{"formula": "bixbyite In2O3(111) fluorinated to 10.1 F nm⁻²", "case": "etch step *InF3 + *O + HF(g) + HF(g) → *InF3-F + *O-H + HF(g) (HF splitting its H-F bond over InF3 and O, with a second HF as the proton's relay), at a site with one In that starts bonded to O at 2.09, O at 2.17, O at 2.29, F at 2.11, F at 2.16 and F at 2.24 Å, 1.78 nm² cell", "xc": "r2SCAN+rVV10", "remark": "the saddle covers only a later part of the step; the surface has many forms, and lower ones may exist", "In-F distance at the transition state (a bond that the reaction forms) [Å]": 2.23, "F-H distance at the transition state (a bond that the reaction forms) [Å]": 1.48, "O-H distance at the transition state (a bond that the reaction forms) [Å]": 1.83, "F-H distance at the transition state (a bond that the reaction breaks, shorter of two) [Å]": 0.96, "F-H distance at the transition state (a bond that the reaction breaks, longer of two) [Å]": 0.97, "lower bound on the transition state's imaginary frequency [cm-1]": 225}